Computed values

With ωB97M-V//ωB97X-D3(BJ), we obtain for gaseous WI5 (name: tungsten pentaiodide) (remark: not checked against measurements; unsure, as CCSD(T) disagrees; a ground state's spin is unsure; the ion may have a lower form) an adiabatic IP of 8.21 eV.
With r2SCAN meta-GGA, we obtain for wurtzite Al0.67Sc0.33N alloyed with B at 8.33% of the cation sites ((0001) thin film under -2% biaxial strain, one quasirandom Al28Sc16B4N48 supercell, monodomain state) (remark: not checked against measurements) a piezoelectric constant e33 of 1.61 C/m², a piezoelectric constant e31 of -0.72 C/m², a piezoelectric constant e15 of -0.39 C/m² and an e31,f piezoelectric coefficient of a substrate-clamped film of -1.58 C/m².
With ωB97M-V//ωB97X-D3(BJ), we obtain for gaseous ReO2(NMe2) (name: (dimethylamido)dioxorhenium) an energy change on structural relaxation of the cation after vertical ionization of -0.06 eV and a ΔE_relax (anion, neutral geometry → anion geometry) of -0.65 eV.
Calculations on the gas-phase dissociative electron attachment e⁻ + WCp2H2 → WCp2H + H⁻ with PBE0-D3(BJ)//ωB97X-D3(BJ) (remark: not checked against measurements) yield a thermodynamic energy threshold E_thr at 0 K of 2.43 eV.
With transition-state theory on r2SCAN+rVV10 (no better than guessing on published processes), we obtain for the initial uptake of isopropoxodimethylaluminium with no inhibitor on bare Co(0001) versus amorphous SiO2 with 4.1 OH per nm² (precursor at 10 Pa) (remark: this method missed its lab check on sticking probabilities; first steps on ideal surfaces, not a film's selectivity; one patch of a glass that a learned potential made; the reference surface relaxed to a lower form; the slab has a lower form; this approach missed its lab check on selectivity; uptake on SiO2 may be too high) a log10[uptake rate on Co(0001) / uptake rate on SiO2] at 150 °C of 0.0, a log10[uptake rate on Co(0001) / uptake rate on SiO2] at 250 °C of 0.0 and a log10[uptake rate on Co(0001) / uptake rate on SiO2] at 350 °C of 0.0.
With r2SCAN with HSE06 band edges, we obtain for a Sc_Zn center in ZnInGaO4 (space group R3m, #160) (under the most favourable growth conditions for the dopant, Δμ_Sc = -5.05 eV and Δμ_Zn = -0.21 eV relative to the elemental phases) (remark: not checked against measurements) a formation energy in the +1 charge state with the Fermi level at the valence band maximum of -2.64 eV and a ΔHf (EF = E_VBM + Eg/2) of -1.13 eV.
Calculations on an isolated pair of neutral C and Os atoms (lowest electronic state found, spin-unrestricted) with scalar-relativistic MP2 (remark: unlike r2SCAN's) yield a N↑ − N↓ at 1.1 Å separation of 0.00.
With LAK + defect scattering theory, we obtain for Ir on Si's site in CoSi2 (space group Fm-3m) (remark: not checked against measurements) a residual resistivity increase per at.% of defects, dilute limit of 26.7 μΩ cm per at.%.
Calculations on an F atom (in F3S; bonded to S; F-S 1.75 Å; one of 2 alike) of reacted SF6 (split into F3S (on Si) and 3 × F (on Si)) on bare Si(100) p(2×2) surface with tilted dimers (adsorbate coverage of 0.85 per nm²) with r2SCAN ΔSCF on r2SCAN+rVV10 geometries (remark: not checked against measurements; other products may be lower) yield a F 1s BE shift (reference: F attached to S in SF6 vapor) of -5.56 eV, an initial-state part of BE(F 1s) − BE(1s of S-bonded F in SF6 gas) of -2.37 eV and a F 1s core-level shift minus its initial-state part, relative to F bonded to S in gas-phase SF6 of -3.19 eV.
Calculations on a (201)-oriented CoSi surface (space group P213, #198) (outer planes as cut: Si/Co/Co/Co at depths of 0.0/0.2/0.3/0.8 Å) with RPBE//rev-vdW-DF2 (remark: not checked against measurements) yield a surface energy per unit area (at mid-range chemical potentials) of 2.43 J/m².
With LAK, we obtain for a V_O in a stack of (001) m-HfO2 between (001) TaC electrodes (in monoclinic HfO2, 6.3 Å from the outermost electrode layer at interface 1, site with 3 Hf nearest neighbours, areal density 7.5×10¹³ cm⁻²) (remark: one site in one model) a charge state at the electrode Fermi level of 0.00 e and a defect-to-electrode electron transfer (Bader charge analysis) of -0.01.
Calculations on cubic perovskite SrNbO3 (space group Pm-3m, #221) (crystal structure from r2SCAN) with LAK yield an areal ballistic conductance for transport normal to the (001) plane of 0.451 ×10¹⁵ S/m², an areal ballistic conductance for transport normal to the (110) plane of 0.516 ×10¹⁵ S/m² and an areal ballistic conductance for transport normal to the (111) plane of 0.532 ×10¹⁵ S/m².
With harmonic transition-state theory on r2SCAN+rVV10//rev-vdW-DF2, we obtain for the reaction Rh(acac)(CO)* → Rh(CO)* + acac* on Rh(211) (acac: acetylacetonate) (remark: the same calculation in rev-vdW-DF2 missed its lab check on barriers; the slab's lower magnetic state isn't used) a lg(k_fwd/s⁻¹) at 200 °C of 8.2, a lg(k_fwd/s⁻¹) at 300 °C of 8.9, a lg(k_fwd/s⁻¹) at 400 °C of 9.3 and a log10 of the reverse rate constant in s⁻¹ at 300 °C, per site at unit coverages of 7.8.
With r2SCAN+rVV10, we obtain for gadolinium-doped Hf0.5Zr0.5O2 in the polar Pca2_1 phase, Gd on 12.5% of cation sites with compensating V_O on 3.12% of O sites (single-domain (111) epitaxial film at 0% in-plane biaxial strain, single Hf14Zr14Gd4O62 SQS, 1 ∥ long axis, 3 ∥ polarization defined relative to the fluorite phase) (remark: not checked against measurements) a second-order elastic constant C44 of 74 GPa, a second-order elastic constant C55 of 62 GPa and a second-order elastic constant C66 of 98 GPa.
Calculations on a CH3CHCH2 adsorbate on γ-phase TiAl(110) with Al termination with optB88-vdW//rev-vdW-DF2 (remark: the same calculation in rev-vdW-DF2 missed its lab check on binding energies) yield a harmonic Gibbs free energy of adsorption at 10 Pa and 200 °C of 0.70 eV, a harmonic Gibbs free energy of adsorption at 10 Pa and 300 °C of 0.93 eV and a harmonic Gibbs free energy of adsorption at 10 Pa and 400 °C of 1.15 eV.
With HSE06 hybrid DFT, we obtain for a Nb_La center in hexagonal La2O3 (space group P-3m1, #164) a ZPL energy for hole capture by the +1 charge state of 3.81 eV, a Franck–Condon shift for hole capture at charge +1 of 1.26 eV, an average vibrational quantum for hole capture by a center of charge +1 of 60 meV, a lower limit of the Huang-Rhys parameter for hole capture at q = +1 of 21.0, a classical barrier for nonradiative hole capture in charge state +1 of 1.29 eV and an emission peak energy for radiative hole capture in charge state +1 of 2.55 eV.